Computed values

## Pb3(SeO3)2I2 (space group C2/c)
r2SCAN shifted to the HSE06 gap results
refractive index n (λ → ∞): 2.22
high-frequency dielectric constant: 4.94
optical constant n at 589 nm: 2.33
optical birefringence (λ → ∞): 0.198
589 nm birefringence: 0.248
Abbe coefficient: 16

## BaSrIn6 (space group P-6m2)
DFT (r2SCAN) results
remark: metallic, and in good metals electrons carry most of the heat
bulk/shear modulus ratio: 4.43
longitudinal speed of sound: 2.55 km/s
transverse sound velocity: 1.06 km/s
Debye sound velocity v_D: 1.20 km/s
Debye temperature: 114 K
minimum lattice thermal conductivity: 0.27 W m⁻¹ K⁻¹